Calculated properties

* monoclinic copper germanium sulfide, (001)-oriented surface: r2SCAN+rVV10 (remark: may be polar) surface energy per unit area 0.56 J m-2
* BaCdSbF (P4/nmm): Boltzmann equation in r2SCAN+rVV10 fractional contribution of intermode tunnelling to κph at room temperature from the phonon Boltzmann equation in r2SCAN 3.95 %, lattice thermal conductivity anisotropy ratio κ_max/κ_min at room temperature (BTE, r2SCAN) 1.63, lattice thermal conductivity along the least conductive direction at room temperature (BTE, r2SCAN) 1.77 W/(m K), mean fractional phonon linewidth at room temperature from r²SCAN Boltzmann transport calculations 2.84 %, average lattice thermal conductivity at room temperature (r2SCAN+rVV10) 2.5 W/(m K)
* cubic aluminum arsenide, (110)-oriented surface: DFT (PBEsol) ionisation energy 5.37 eV [experiment: AlAs (F-43m): ionisation energy 6 eV]
* HfNbAs (Pnma): r2SCAN meta-GGA B0 172 GPa